1. Ge: germanium with 3 O added, structure 6ded58: PBEsol relative energy (starting structure = 0) -0.35 eV
2. SnSe, doped with 10^18.63 cm⁻³ Na, grown at 300 °C with anion share 1: r²SCAN log₁₀ of the free-hole density n$_{h}$ in cm⁻³ 19.39, supersaturation in energy terms -0.235 eV
3. Ag Σ5(210) STGB with Y segregation: PBE work of separation per unit area 1.59 J m-2, segregation energy of the most weakly bound solute -0.647 eV, GB expansion δz 0.958 Å
4. delta-Al$_{3}$Ni$_{2}$: DFT (r2SCAN) ΔH$_{f}$ -0.64 eV per atom [lab value: formation enthalpy = -283 kJ/mol, or -0.586 eV/atom (δ, 298 K)]
5. 10^17.5 cm⁻³ Cd-doped InSe from growth at 600 °C and anion share 0: HSE06 defect energies in mass action log₁₀ of the free-hole density n$_{h}$ in cm⁻³ 1.253, log10 of the compensating charge concentration in cm⁻³ 17.74
6. CoAl3O6 (R-3): r²SCAN+U crystal density 4.60 g/cc, signed distance to the hull of all other phases (positive above) 24 meV atom⁻¹
7. NbTaC$_{2}$ (P6$_{3}$/mmc, no. 194): DFT (r2SCAN) magnetic moment per atom 0.00 μ_B/atom
8. TiNF (R-3m): r²SCAN+D4 ΔH$_{f}$ -2.43 eV per atom
9. wurtzite AlAs (P63mc), (10-10) surface: band alignment in G0W0 (on r²SCAN's bands) E$_{vac}$ − E$_{VBM}$ at the G0W0 level 6.32 eV, E$_{vac}$ − E$_{CBM}$ (G0W0, most stable face) 3.55 eV [lab value: AlAs (F-43m): ionisation energy = 6 eV, electron affinity = 3.5 eV (approximate value)]
10. 2H-molybdenum diselenide: optB86b-vdW average volume per atom 20.5 Å3/atom
11. Na2ScBr4F (P4/mmm): r²SCAN+rVV10 crystal density 3.31 g/cc, crystal binding energy relative to isolated atoms 3.86 eV per atom
12. CdNiMgLu$_{2}$ (Cmcm, no. 63): DFT (r2SCAN) (remark: the magnetic order is undecided) magnetic moment per atom 0.00 μ_B/atom